Simulation summary

At the PBEsol level, orthorhombic Zr2HfN (space group Immm, No. 71) (on the lattice of Zr2TiN) shows an average DOS within approximately ±0.2 eV of the Fermi level of 0.693 states/eV per atom, a mean magnitude of the group velocity on the Fermi surface of 3.445 10⁵ m/s, a Drude ħω_p (rms average over x, y and z) of 4.277 eV and a direction-averaged resistivity scaling figure of merit (ρ0λ) of 12.67 10⁻¹⁶ Ω m².